1. La7BiSb2N2 [I4/mmm, no. 139]: r²SCAN+rVV10 average Bader volume of La 24.4 Å3, average Bader volume of Bi 40.4 Å3, average Bader volume of Sb 48.5 Å3, average Bader volume of N 14.3 Å3
2. Na2PuTe3 [C2/m]: r²SCAN+rVV10 ΔE_f -1.16 eV per atom
3. CaYRhPt [F-43m, no. 216]: r2SCAN meta-GGA absorptive part of the interband relative permittivity at 0.5 eV 134, absorptive part of the interband relative permittivity at 0.75 eV 61, absorptive part of the interband relative permittivity at 1 eV 35, absorptive part of the interband relative permittivity at 1.25 eV 21, absorptive part of the interband relative permittivity at 1.5 eV 14, absorptive part of the interband relative permittivity at 2 eV 8.7
4. WMnFe [R-3m, no. 166]: r2SCAN meta-GGA bulk elastic modulus 202 GPa
5. LiBa3NbO6 [R-3c]: r²SCAN shifted to the HSE06 gap photon energy at which the direct absorption coefficient reaches 1 μm⁻¹ 4.73 eV, calculated excess of the optical onset over the energy gap 0.16 eV, photon energy at which the direct absorption coefficient reaches 10 μm⁻¹ 5.19 eV, absorption coefficient at 589 nm from direct transitions 0.00 per μm, limiting efficiency of a 0.5-micrometre-thick solar cell based on the direct absorption spectrum 0.0 %
6. Ca2Rh3CuSn4 [P-4m2]: r2SCAN meta-GGA average Bader charge of Ca 1.45 e, average Bader charge of Rh -1.09 e, average Bader charge of Cu -0.29 e, average Bader charge of Sn 0.16 e
7. La6Ir4Pd [I-42m]: r2SCAN meta-GGA atomic volume 25.7 Å3/atom
8. La3Mn2Si2N3 [I4/mmm, no. 139]: r2SCAN meta-GGA (remark: metallic, and in good metals electrons carry most of the heat) ratio of bulk modulus to shear modulus 1.63, compressional wave velocity 5.80 km/s, shear-wave speed c_s 3.37 km/s, Debye velocity 3.74 km/s, Debye characteristic temperature 436 K, minimum lattice thermal conductivity 1.1 W/(m K)
9. Ti2Co2Ir2ZnGa [P-4m2, no. 115]: r2SCAN meta-GGA ΔE_f -0.65 eV per atom
10. FeHfTaO6 [P42nm, no. 102]: r²SCAN+U maximum integrated spin magnetization within an atomic sphere 4.06 μB, ΔE (lowest non-altermagnetic order minus lowest altermagnetic order) -6.9 meV per magnetic atom
11. La3InSn4 [Fmm2, no. 42]: r2SCAN meta-GGA 5d-projected local density of states at the Fermi level per eV per lanthanum atom 0.17, 4f-projected local density of states at the Fermi level per eV per lanthanum atom 0.048, 5s-projected local density of states at the Fermi level per eV per indium atom 0.018, 5p-projected local density of states at the Fermi level per eV per indium atom 0.073, 5s-projected local density of states at the Fermi level per eV per tin atom 0.013, 5p-projected local density of states at the Fermi level per eV per tin atom 0.13
12. TaCo4Pd [F-43m, no. 216]: r2SCAN meta-GGA D(E_F) with spin-orbit interaction 1.03 per eV per atom
13. CuSnSb [P3m1, no. 156]: HSE06 hybrid DFT calculated band gap 0.00 eV
14. Hg3(SeO4)(TeO3)2 [P21, no. 4]: r²SCAN+rVV10 V_zz at the Se nucleus 1.15 ×10²¹ V/m², (V_xx − V_yy)/V_zz at the Se site 0.69
15. Y4RhSe2S [P2/m, no. 10]: r2SCAN meta-GGA absorptive part of the interband relative permittivity at 3 eV 7.1, absorptive part of the interband relative permittivity at 5 eV 8.6
16. Cr2NiRh6 [Fmmm]: r2SCAN meta-GGA 3d-projected local density of states at the Fermi level per eV per chromium atom 0.78, 3d-projected local density of states at the Fermi level per eV per nickel atom 0.84, 4d-projected local density of states at the Fermi level per eV per rhodium atom 0.86
17. AgTh2(PO4)3 [Cc, no. 9]: r2SCAN meta-GGA average Bader charge of Ag 0.78 e, average Bader charge of Th 2.95 e, average Bader charge of P 3.88 e, average Bader charge of O -1.53 e
18. CuMnOsO6 [P-31c, no. 163]: r²SCAN+U D(E_F) with spin-orbit interaction 0.37 per eV per atom
19. CaAu2In3 [Pmc21, no. 26]: r2SCAN meta-GGA small-sphere absorption in water over the 400–700 nm range 13 μm²/μm³, small-sphere absorption in water over the 700–1350 nm range 2.7 μm²/μm³
20. NbRu4Sn3 [I4/mmm]: r2SCAN meta-GGA number of electrons in occupied 5p states per Sn atom 2.5, centroid of the occupied Sn 5p PDOS (E_F = 0) -4.83 eV
21. FePaSi2O8 [I-4m2]: r²SCAN+U basal-plane hole effective mass 1.8 m_e, hole effective mass along [001] 3.4 m_e
22. Rb5GaAs2 [R-3m, no. 166]: r²SCAN+rVV10 real dielectric function ε_1(633 nm) 2.4, dielectric loss factor ε″ at 633 nm wavelength 0.33
23. V5Ru4Ir [P4/mmm, no. 123]: r2SCAN meta-GGA ρλ product along the least favorable axis 24.2 ×10⁻¹⁶ Ω m², spin polarization P of the electric current 8 %
24. Ca2SnBiN [P4/mmm]: r2SCAN meta-GGA 3d-projected local density of states at the Fermi level per eV per calcium atom 0.086, 5s-projected local density of states at the Fermi level per eV per tin atom 0.066, 5p-projected local density of states at the Fermi level per eV per tin atom 0.36, 6s-projected local density of states at the Fermi level per eV per bismuth atom 0.035, 6p-projected local density of states at the Fermi level per eV per bismuth atom 0.088, 2p-projected local density of states at the Fermi level per eV per nitrogen atom 0.21
25. TlBaCrCl6 [P-31c]: r²SCAN+U+rVV10 magnitude of the Cl quadrupole coupling constant 22.6 MHz, highest Cl NQR frequency 11.5 MHz
26. La2Pd2Al [Immm, no. 71]: r2SCAN meta-GGA real dielectric function ε_1(633 nm) -7.3, dielectric loss factor ε″ at 633 nm wavelength 18
27. Ba2Ca2Au3 [C2/m, no. 12]: r2SCAN meta-GGA shortest Au–Au bond length 2.82 Å, nearest-neighbour Ca–Au distance 2.93 Å, nearest-neighbour Ba–Au distance 3.36 Å
28. NiTi2S4 [C2/m, no. 12]: HSE06 hybrid DFT magnitude of the largest Ni magnetic moment within atomic spheres 1.40 μB, magnitude of the largest Ti magnetic moment within atomic spheres 0.64 μB
29. Li3Co4O8 [R-3m, no. 166]: r²SCAN+U antiferromagnetic transition temperature 32 K, molecular-field ordering temperature 48 K, paramagnetic Curie temperature θ_p 43 K, bandwidth of the spin-wave dispersion 37 meV, maximum magnon velocity v_max 3.4 km/s, lowest magnon propagation speed 0.94 km/s
30. LaPdPt2Ga2 [Cmmm]: r2SCAN meta-GGA small-sphere absorption in water over the 400–700 nm range 23 μm²/μm³, small-sphere absorption in water over the 700–1350 nm range 5.7 μm²/μm³
31. Ca2LaAgTe4 [P2/m, no. 10]: r²SCAN+rVV10 atomic volume 31.8 Å3/atom
32. InV2O6 [C2]: r²SCAN+U width of the fully spin-polarized energy window below the VBM 1.39 eV, energy separation between the spin-up and spin-down conduction band minima 0.18 eV